First-principles data

Calculations on the band of the umbrella of CH3 bonded to N (4 modes per cell) at the reacting site after the step Hf-O-H* + SiH(NMe2)3 → Hf-O-SiH(NMe2)2* + HNMe2 (earlier: HfCl4 binds at O-H and loses Cl as HCl, then H2O replaces the grafted group's Cl with OH, releasing HCl (three times)) on α-cristobalite SiO2(101) with 4.9 single silanols per nm² (1.6 nm² cell) with r²SCAN+rVV10 (remark: such values missed their lab check in r2SCAN+rVV10; the product may have lower forms) yield a harmonic wavenumber of the band's lowest mode of 1429 cm-1 and a harmonic wavenumber of the band's highest mode of 1462 cm-1. Calculations on the band of the bend of SiH bonded to three Si (4 modes per cell) beside the reacting site before the step PH3(g) → PH2* + H* (at two bonded surface atoms (bare Ge and bare Ge)) on otherwise H-covered Si(110) (1.3 nm² cell) with r²SCAN+rVV10 yield a harmonic wavenumber of the band's lowest mode of 618 cm-1 and a harmonic wavenumber of the band's highest mode of 635 cm-1. Calculations on the band of the antisymmetric deformation of CH3 bonded to Ru (mixed with the antisymmetric deformation of CH3 bonded to In; 2 modes per cell) at the reacting site after the step InMe3 → InMe2* + Me* on Ru(0001) with 0.25 ML of O in hcp hollows, (2×2) (1.0 nm² supercell) with r²SCAN+rVV10 (remark: such values missed their lab check in r2SCAN+rVV10; the product may have lower forms) yield a harmonic wavenumber of the band's lowest mode of 1424 cm-1 and a harmonic wavenumber of the band's highest mode of 1428 cm-1. Calculations on the band of the bend of OH bonded to Ga and In (mixed with the C-C stretch of CH3 bonded to C; the higher in wavenumber of 2 such; 2 modes per cell) at the reacting site after the step O-H* + Si(OEt)4 → O-Si(OEt)3* + EtOH on OH-terminated amorphous InGaZnO4 (6.9 OH nm⁻²) (1.2 nm² supercell) with r²SCAN+rVV10 (remark: such values missed their lab check in r2SCAN+rVV10; one small patch, and a learned potential made the glass; the product may have lower forms) yield a harmonic wavenumber of the band's lowest mode of 948 cm-1 and a harmonic wavenumber of the band's highest mode of 954 cm-1. With r²SCAN+rVV10, we obtain for the band of the skeletal bend at C bonded to Mo and O (mixed with the skeletal bend at Mo bonded to five C and O; skeletal bend at O bonded to C and Hf; the highest in wavenumber of 4 such; 2 modes per cell) at the reacting site after the step Mo(CO)6 → Mo(CO)5* + CO on hydroxylated (-111) face of monoclinic-phase HfO2 with singly coordinated OH at 2.3 nm⁻² and bridging OH at 2.3 nm⁻² (1.3 nm² supercell) (remark: such values missed their lab check in r2SCAN+rVV10; the product may have lower forms) a harmonic wavenumber of the band's lowest mode of 538 cm-1 and a harmonic wavenumber of the band's highest mode of 550 cm-1. Calculations on the band of the antisymmetric Si-N stretch of NH2 bonded to two Si (mixed with the bend of NH bonded to two Si; 2 modes per cell) at the reacting site after the step N-MoF5* + NH3 → N-MoF4(NH2)* + HF (earlier: MoF6 binds at N-H and loses F as HF; one surface proton had also moved) on NH2/NH-terminated β-Si3N4(0001) (6.0 NH2 nm⁻², 6.0 NH nm⁻²) (1.5 nm² supercell) with r²SCAN+rVV10 (remark: such values missed their lab check in r2SCAN+rVV10; the product may have lower forms; less sure, as it couples to atoms that were held) yield a harmonic wavenumber of the band's lowest mode of 723 cm-1, a harmonic wavenumber of the band's highest mode of 736 cm-1, a harmonic wavenumber (as seen by a field normal to the surface) of 726 cm-1 and a harmonic wavenumber (as seen by a field parallel to the surface) of 735 cm-1.